Simulation summary

| Compound | Space group | Case | experiment | Theory | Result |
|---|---|---|---|---|---|
| Sc2AuGa3 | #156 | - | - | r²SCAN | volume 18.3 Å³/atom |
| NaCdF3 | #161 | - | - | r²SCAN | onset of strong absorption (10 per μm) 5.613 eV; reflectance at 589 nm 3.433 %; refractive index at 589 nm 1.455; extinction coefficient at 589 nm 0.000; refractive index at 193 nm 1.616; extinction coefficient at 193 nm 0.261 |
| 2H-gallium arsenide | - | strained +5.4% in shear between [0001] and [1-100] | unstrained GaAs (F-43m): refractive index 3.5 | LDA | onset of strong absorption (10 per μm) 1.996 eV; reflectance at 589 nm 40.80 %; refractive index at 589 nm 4.442; extinction coefficient at 589 nm 0.631; refractive index at 193 nm 1.029; extinction coefficient at 193 nm 2.673 |
| NiAgAs | #216 | - | - | r²SCAN | bulk modulus 120 GPa |
| Ti3TaCo4 | #166 | - | - | PBEsol+SOC | density of states within about 0.2 eV of the Fermi level 1.041 states/eV per atom |
| zinc orthotitanate | #95 | biaxial ε∥ = -0.75%, (001) plane | unstrained Zn2TiO4 (cubic inverse spinel, Fd-3m): optical gap 3.56 eV (direct Tauc plot, phase assigned within multiphase powder, diffuse reflectance Tauc plot) | HSE06 | calculated band gap 4.18 eV |
| WTiMo2S8 | #44 | - | - | rev-vdW-DF2 | volume 18.0 Å³/atom |
| Al8N7As | Fmm2 | - | - | HSE06 | mean electron effective mass 0.31 m_e |